Calculated properties

## low-density non-crystalline InGaZnO4 (mass density 4.75 g/cm³), Zn atom (bonded to 4 O; 3.73 Å from the defect) at an O vacancy (charge 0; the missing O was bonded to 2 Ga and 1 Zn; nearest metals Ga at 2.1 Å, Ga at 2.4 Å, Zn at 2.6 Å, In at 3.6 Å and In at 3.6 Å)
HSE06 on r2SCAN geometries results
remark: such values missed their lab check; a learned potential made the glass
⁶⁷Zn quadrupole coupling C_Q (eQV_zz/h): -30.6 MHz